Crystal	System	Functional	Lower bound on the magnitude of the TS imaginary frequency [cm-1]
α-cristobalite SiO2(101) with 4.9 single silanols per nm²	reaction O-Si(NCO)3* + H2O → O-Si(NCO)2(OH)* + HNCO (co-reactant's ligand exchange; following O-H* + Si(NCO)4 → O-Si(NCO)3* + HNCO; the grafted Si is bonded to one O of the surface), 1.63 nm² cell	r2SCAN+rVV10	443